Computed values

trigonal LiScP2S6 [P-31c, No. 163]; HSE06+D3; mean atomic volume 20 Å3/atom
orthorhombic K2TiMoN4(012) [Pca2_1, No. 29]; r²SCAN (remark: may be polar); surface energy σ 1.1 J/m^2
rhombohedral AcN(12-32) [R3m, No. 160]; r²SCAN+rVV10; surface energy σ 1.0 J/m^2
rhombohedral NdOs3IrSb12(13-41) [R-3, No. 148]; r²SCAN (remark: may be polar); surface energy σ 1.1 J/m^2
trigonal AlWSiON3 [P3m1, No. 156]; r²SCAN; shear modulus of elasticity 52 GPa; Young's modulus 133 GPa
hexagonal PtBe4Al(11-20) [P-6m2, No. 187]; r²SCAN; electron work function 4.6 eV
BaZn2As2 [P-3m1], temperature: 600, bands: hse06, carriers: electrons, doping: 19; phonons at Γ and the response to a field (r²SCAN); DC dielectric constant specified in the AMSET settings 20.8; polar phonon effective energy ħω_eff 24 meV
cubic HfTaC2 [Fd-3m, No. 227]; r²SCAN; crystal density 13.58 g/cm³; signed distance to the hull of all other phases (positive above) -14 meV atom⁻¹; cohesive energy 8.32 eV/atom; total density of states (TDOS) at EF 0.27 per eV per atom; vs experimental value: Ta0.5Hf0.5C (alloy, rock salt, Fm-3m): density 13.6 g/cm³ (X-ray diffraction)
Al2SeO6 [P321]; r²SCAN; κL along the highest-κ direction at 300 K (r2SCAN, BTE) 19.28 W/m·K
In2O2F [Ibca]; r²SCAN+rVV10; reflectance difference between polarizations at 633 nm 8 points; ⟨ε2^inter⟩ (λ = 800–2500 nm) 9.3; mean absorption cross section per unit volume of a small sphere in water at wavelengths from 700 to 1350 nm 45.9 μm² per μm³; mean absorption cross section per unit volume of a small sphere in water at wavelengths from 400 to 700 nm 17.0 μm² per μm³
rhombohedral Ba6Sr3Pb3Cu6Sn6Sb2S32 [R3, No. 146]; HSE06; E_form -1.0 eV/atom
hexagonal YNb3O6 [P6_322, No. 182], temperature: 300; Boltzmann equation in r²SCAN; directionally averaged lattice contribution to the thermal conductivity at 300 K (DFT, r2SCAN) 27.0 W/m·K; minimum principal component of κph(300 K) from the BTE at the r²SCAN level 11.73 W/m·K; r2SCAN Boltzmann-transport lattice thermal conductivity anisotropy (highest/lowest direction) at 300 K 2.95; mean fractional phonon linewidth at T = 300 K from r²SCAN Boltzmann transport calculations 0.45 %; wave-like tunneling fraction of the lattice thermal conductivity at 300 K from the Boltzmann transport equation with r2SCAN 1.35 %
orthorhombic Cs2Hg3Se4 [Ibam, No. 72]; r²SCAN+rVV10; mean atomic volume 32 Å3/atom
Zr2Nb2MoN6 [Cmcm]; HSE06; computed energy gap 0.5 eV
PbS2 [Pa-3]; HSE06, on the structure from r²SCAN+rVV10, of the electrons alone, at long wavelengths; optical birefringence from the HSE06 hybrid functional 0.000; refractive index n (HSE06) 2.814
orthorhombic PaRuGe [Pnma, No. 62]; r²SCAN; RMS Fermi velocity vF,rms 1.97 10⁵ m/s
orthorhombic TiMoN2 [Pmmn, No. 59]; G0W0 from r²SCAN; τe at 2 eV (G₀W₀) 8.9 fs; G0W0 electron inelastic mean free path at 2 eV 2.2 nm; G0W0 electron inelastic mean free path at 5 eV 0.5 nm; G0W0 hole lifetime at 2 eV 4.8 fs; hole IMFP at 2 eV (G0W0) 2.1 nm
rhombohedral Ge3Se4 [R-3m, No. 166]; optB86b-vdW; computed energy gap 0.0 eV
hexagonal CsNdS2 [P6_3/mmc, No. 194]; r²SCAN+rVV10; a-axis lattice thermal conductivity at 300 K (r2SCAN, phonon BTE) 4.05 W/m·K; κph(300 K) parallel to b from the Peierls–Boltzmann equation at the r²SCAN level 4.05 W/m·K; c-axis lattice thermal conductivity at 300 K from the Boltzmann transport equation with r2SCAN 2.26 W/m·K; phonon mean free path at 50% cumulative lattice thermal conductivity at 300 K (BTE, r2SCAN) 22.7 nm; directionally averaged lattice thermal conductivity κl at 300 K for a monoisotopic composition (Peierls–Boltzmann equation, r2SCAN) 3.49 W/m·K; 4-phonon to total scattering rate ratio for heat-carrying modes (phonon BTE, r2SCAN, 300 K) 9.0 %
Lu3Sc4MgIr8 [Pm-3m]; phonons alone in r²SCAN, at 300 K; r2SCAN electron mean free path at 300 K 86.2 nm
tetragonal AgCuAl2Te4 [I-4, No. 82]; DD-RSH-CAM with spin-orbit coupling; computed minimum direct energy gap less the fundamental gap with the dielectric-dependent range-separated hybrid DD-RSH-CAM 0.00 eV
orthorhombic NaZnSnSb [P2_12_12_1, No. 19]; r²SCAN; E_form -0.3 eV/atom
hexagonal Ba10Ge7O3 [P-6m2, No. 187]; r²SCAN; crystal density 5.19 g/cm³; signed distance to the hull of all other phases (positive above) 41 meV atom⁻¹; cohesive energy 4.09 eV/atom; total density of states (TDOS) at EF 0.27 per eV per atom
orthorhombic NiPtO3(110) [Pna2_1, No. 33]; r²SCAN+U (remark: may be polar); surface energy σ 1.8 J/m^2
monoclinic Si3As4 [P2_1/m, No. 11]; r²SCAN; mean atomic volume 34 Å3/atom
ZnSiSb2 [I-42d]; r²SCAN; crystal density 5.09 g/cm³; signed distance to the hull of all other phases (positive above) 45 meV atom⁻¹; cohesive energy 2.84 eV/atom
rhombohedral B2AsP [R3m, No. 160]; HSE06; computed energy gap 1.8 eV
monoclinic TiNi8Ga3 [P2/m, No. 10]; r²SCAN; E_form -0.4 eV/atom
orthorhombic Ba6Hf5TiO18 [Cmmm, No. 65]; r²SCAN; incompressibility 172 GPa
trigonal Nb2V4O9 [P-3c1, No. 165]; r²SCANh; computed energy gap 1.5 eV
cubic SiOS [I-43m, No. 217]; r²SCAN, quasi-harmonic to first order; average linear CTE at 300 K (r2SCAN) 6.2 ppm/K; r²SCAN mean coefficient of linear thermal expansion (CLTE) between 300 and 1000 K 7.6 ppm/K; Grüneisen γ (300 K, r²SCAN) 0.19; r2SCAN thermal pressure coefficient at 300 K 0.22 MPa/K
monoclinic Ba2Zn2BrF7(001) [P2_1/m, No. 11]; r²SCAN; surface energy σ 0.4 J/m^2